Calculations on the reaction PhEt* + O* → cyclo[C(CH2CH2)CHCHCHCHCH]* + OH* on Ru(10-15) (PhEt: ethylbenzene) with RPBE//rev-vdW-DF2 (remark: not checked against measurements) yield a reaction energy for separately adsorbed reactants and products of 0.04 eV. With optB88-vdW//rev-vdW-DF2, we obtain for the reaction cyclo[C(CHCH3)CHCHCHCHCH]* + O* → cyclo[C(CHCH2)CHCHCHCHCH]* + OH* on Mo(111) (remark: not checked against measurements) a reaction energy for separately adsorbed reactants and products of 0.37 eV. With rev-vdW-DF2, we obtain for the surface reaction AlH(CH3)2_ads → AlH(CH3)_ads + CH3_ads on RuAl(100), Al termination (remark: this method puts whole depositions too far uphill) a reaction energy for separately adsorbed reactants and products of 0.50 eV. Calculations on the surface dissociation step CH2CHNH2* + * → CHCHNH2* + H* on Al/Ni-terminated NiAl(110) with r2SCAN+rVV10//rev-vdW-DF2 (remark: not checked against measurements) yield a reaction energy for separately adsorbed reactants and products of -0.08 eV. With r2SCAN+rVV10//rev-vdW-DF2, we obtain for the reaction CH2CH* + O* → C2H2* + OH* on the Ni(111) surface (remark: not checked against measurements) a reaction energy for separately adsorbed reactants and products of -0.62 eV. Calculations on the reaction Ta(N(CH3)2)2(NH)* + H* → Ta(N(CH3)2)(NH)* + HN(CH3)2* on N-terminated ε-TaN(10-11) with optB88-vdW//rev-vdW-DF2 (remark: this method puts whole depositions too far uphill) yield a reaction energy for separately adsorbed reactants and products of 1.24 eV. Calculations on the reaction O-[C4H12NSi]* + MoCl5 → O-MoCl4* + [C4H12NSi]Cl at a full inhibitor layer of bis(dimethylamino)dimethylsilane (bound by SiMe2(NMe2)2 + H* → SiC4H12N* + C2H7N; 2.1 per nm²), less one molecule per cell, on a-SiO2 (4.1 OH/nm²) (A = 1.45 nm² per cell) with HSE06-D3(BJ)//r2SCAN+rVV10 (remark: not checked against measurements; its electronic state is in doubt; one patch of a glass that a learned potential made; the reference layer relaxed to a lower form; the slab has a lower form) yield a ΔE_r for non-interacting reactants going to non-interacting products of 0.17 eV. Calculations on H atom transfer from adsorbed CH3C(CH2)N to the Al-terminated θ-CuAl2(001) surface, leaving CH2C(CH2)N* with RPBE//rev-vdW-DF2 (remark: not checked against measurements; the surface itself rearranges) yield a reaction energy for separately adsorbed reactants and products of -0.09 eV. With RPBE//rev-vdW-DF2, we obtain for the surface reaction CH3C(O)2CHC(CH3)O_ads → CH3C(CH)O_ads + CH3C(O)O_ads over Ir(111) (remark: not checked against measurements) a reaction energy for separately adsorbed reactants and products of -1.56 eV. Calculations on the reaction (CH3)3CNH2* → (CH3)3CNH* + H* on Mo/Si-terminated tetragonal MoSi2(110) with rev-vdW-DF2 (remark: not checked against measurements) yield a reaction energy for separately adsorbed reactants and products of 0.16 eV. Calculations on the splitting of an adsorbed O2 molecule into 2 O adatoms on W(110) with optB88-vdW//rev-vdW-DF2 (remark: not checked against measurements) yield a reaction energy for separately adsorbed reactants and products of -6.98 eV. With r2SCAN+rVV10//rev-vdW-DF2, we obtain for the reaction CCC* → C2* + C* on Rh(111) (remark: not checked against measurements; the slab's lower magnetic state isn't used) a reaction energy for separately adsorbed reactants and products of -0.38 eV. With ωB97M-V//r2SCAN+rVV10, we obtain for the reaction O-H* + Hf(MeCp)2Me2 → O-Hf(MeCp)Me2* + MeCpH (Hf(MeCp)2Me2 = dimethylbis(methylcyclopentadienyl)hafnium) on amorphous Al2O3 with 7.2 OH per nm² (2.22 nm² cell) (remark: not checked against measurements; one patch of a glass that a learned potential made; the slab has a lower form) a ΔE_r for forming the adsorbed products from the non-interacting reactants of -0.96 eV, a ΔE_r for non-interacting reactants going to non-interacting products of -0.26 eV and a byproduct desorption energy, E_des of 0.69 eV. Calculations on the surface reaction CH3CCH_ads → CH3C_ads + CH_ads at the Al/Rh-terminated (110) surface of RhAl with RPBE//rev-vdW-DF2 (remark: not checked against measurements) yield a reaction energy for separately adsorbed reactants and products of 1.45 eV. Calculations on the H-transfer step from adsorbed CH3NH2 to the Co(0001) surface, CH3NH2* → CH3NH* + H* with RPBE//rev-vdW-DF2 (remark: not checked against measurements) yield a reaction energy for separately adsorbed reactants and products of 0.18 eV. Calculations on the surface dissociation step CH3CHCHC* + * → CH2CHCHC* + H* on Al/Ir-terminated IrAl(110) with rev-vdW-DF2 (remark: not checked against measurements) yield a reaction energy for separately adsorbed reactants and products of -0.35 eV.